Simulation summary

Compound	Symmetry	Theory	Result
GaO	Pnma	r2SCAN+rVV10	B0 102 GPa
Ni₂GaSiS₄	I-4	r2SCAN+rVV10	net magnetization 0.12 Bohr magnetons per atom
CaCl₂F₈	C2/m	HSE06 hybrid DFT	calculated direct band gap 5.13 eV
BaCo₂O₄	I4₁/a	r2SCAN meta-GGA	mean atomic volume 13.3 Å³ per atom